Calculated properties

According to r²SCAN+rVV10, Ti-doped m-HfO2 (P21/c), 6.25 cat% Ti (epitaxially strained to the (001) plane of the polar phase at +3% biaxial strain, in its own lowest-energy orientation, single Hf30Ti2O64 SQS) has an ECN(Ti) of 5.4, a mean Ti bond length of 1.997 Å, an ECN(Hf) of 6.6, a mean Hf bond length of 2.128 Å, an ECN(O) of 3.4 and a mean O bond length of 2.122 Å.
At the r²SCAN+rVV10 level, polar orthorhombic Hf0.5Zr0.5O2 with Ti substituting for 6.25% of the cations ((001) film, +3% epitaxial strain, one Hf15Zr15Ti2O64 SQS supercell) shows an ECN(Ti) of 5.3, a mean Ti bond length of 1.973 Å, an ECN(Hf) of 6.2, a mean Hf bond length of 2.130 Å, an ECN(Zr) of 6.4 and a mean Zr bond length of 2.150 Å.